r2SCAN gives an In atom occupying a Zr lattice site (In(Zr)) in Zr2ON2 (space group C2/m) a FWHM of the defect emission band at room temperature of 0.58 eV and a defect Huang-Rhys factor S of 12.3.
r2SCAN predicts that a Ni atom occupying an Al lattice site (Ni(Al)) in AlN has a FWHM of the defect emission band at room temperature of 0.57 eV and a defect Huang-Rhys factor S of 7.3.